First-principles data

## clean GaN(10-10), neutral Sb atom on N's site, 1.32 nm² cell
r2SCAN+rVV10 results
remark: includes a rearrangement of the surface
mean length of the Sb atom's bonds to the host (in the second atomic layer): 2.60 Å
mean length of the Sb atom's bonds to the host (in the third atomic layer): 2.56 Å